Computed values

## Po5Rb2 (C2/m, No. 12)
r²SCAN+rVV10 results
L* value: 72
CIELAB a*: 0.00
CIELAB b*: -2
chroma in the CIE L*a*b* colour space: 2

## B2HoOs (Pnma, No. 62)
DFT (r2SCAN) results
L* value: 75
CIELAB a*: -1
CIELAB b*: 2
chroma in the CIE L*a*b* colour space: 3

## NbNi2Zn (Fm-3m, No. 225)
DFT (r2SCAN) results
C11: 235 GPa
C12: 177 GPa
C44: 77.6 GPa

## MgO12Re2Sr4 (R-3m, No. 166)
r²SCAN shifted to the HSE06 gap results
absorption threshold for vertical transitions at α = 1 μm⁻¹: 3.34 eV
calculated blueshift of the absorption onset from the bandgap: 0.15 eV
absorption threshold for vertical transitions at α = 10 μm⁻¹: 3.69 eV
α_dir(589 nm): 0.00 per μm
photovoltaic efficiency limit of a 0.5 μm film from direct optical transitions: 1.9 %

## Al4AuCa2Pd (Amm2, No. 38)
DFT (r2SCAN) results
Pd 4d electron count per atom (filled states): 9.4
E_F-referenced center of mass of the occupied Pd 4d partial DOS: -3.93 eV
Au 5d electron count per atom (filled states): 9.6
E_F-referenced center of mass of the occupied Au 5d partial DOS: -5.89 eV
Al 3p electron count per atom (filled states): 2.5
E_F-referenced center of mass of the occupied Al 3p partial DOS: -2.80 eV

## LaAg3Sn2 (C2/m)
DFT (r2SCAN) results
interband contribution to ε_2 at 3 eV: 14
interband contribution to ε_2 at 5 eV: 6.2

## Mn2TiV (P4/mmm, No. 123)
DFT (r2SCAN) results
Ti magnetic moment: -0.85 μ_B
V magnetic moment: -1.81 μ_B
Mn magnetic moment: 2.18 μ_B

## AlBiO6Ta (P312, No. 149)
DFT (r2SCAN) results
visible light transmittance of a 10 nm film: 69 %
width of the energy range where the principal components of Re ε differ in sign: 0.02 eV
average interband ε₂ between 800 and 2500 nm: 0.74

## As2Ni5O12 (C2, No. 5)
r²SCAN+U results
B_0: 113 GPa

## B7CrSc3 (Cmcm, No. 63)
DFT (r2SCAN) results
logarithmic volume derivative of the magnetic moment: 1.90
incompressibility K: 191 GPa

## BaCuSr2 (Cmcm, No. 63)
r²SCAN+rVV10 results
Ba-site V_zz: -5.81 ×10²¹ V/m²
quadrupole asymmetry parameter for barium: 0.07
Ba quadrupolar coupling magnitude: 33.2 MHz
frequency of the uppermost Ba NQR line: 16.6 MHz
Sr-site V_zz: 1.12 ×10²¹ V/m²
quadrupole asymmetry parameter for strontium: 0.97

## CeNa2O6Te (R-3, No. 148)
DFT (r2SCAN) results
ΔE to next CB: 0.05 eV
m_h*: 5.4 m_0
density of states effective mass of holes: 12 m_0
effective density of states in the valence band at room temperature: 1.1e+21 cm⁻³
energy offset between the first and second valence bands: 0.00 eV

## CaCe2RhPt2Pb3 (Amm2)
DFT (r2SCAN) results
average Bader volume per Ca atom: 13.8 Å^3
average Bader volume per Ce atom: 20.6 Å^3
average Bader volume per Rh atom: 21.3 Å^3
average Bader volume per Pt atom: 28.3 Å^3
average Bader volume per Pb atom: 26.3 Å^3

## LaN4Y3 (P2/c, No. 13)
DFT (r2SCAN) results
atomic volume: 15.7 Å³ per atom

## LaAu2Sn (P63/mmc)
DFT (r2SCAN) results
B_0: 85 GPa

## Ba3CaO6Sb2 (P-3m1, No. 164)
DFT (r2SCAN) results
nearest-neighbour Sb–O distance: 2.00 Å
nearest-neighbour Ca–O distance: 2.28 Å
nearest-neighbour Ba–O distance: 2.85 Å